Computed values

We ran r2SCAN+rVV10 on silicon(110)/dysprosium oxide (110) and found that its interfacial work of separation is 2.01 J m⁻², its shortest interatomic distance across the interface is 1.69 Å and its interface dipole potential step ΔV is 2.69 eV.
When ScAuSn(100)/calcium hydride iodide (001) is calculated with r2SCAN+rVV10, the interfacial work of separation is 0.31 J m⁻², the shortest interatomic distance across the interface is 3.11 Å and the interface dipole potential step ΔV is 0.59 eV.
When I4/mmm Pt2Si(101) on I4/m Ga2Te5(100) is calculated with r2SCAN+rVV10 (remark: this method failed a lab check: work of separation), the interfacial work of separation is 1.07 J m⁻².
We ran r2SCAN+rVV10 on Ba₄Ta₂O₉(10-10)/scandium nitride (100) and found that its interfacial work of separation is 0.51 J m⁻², its shortest interatomic distance across the interface is 2.19 Å and its interface dipole potential step ΔV is -1.49 eV.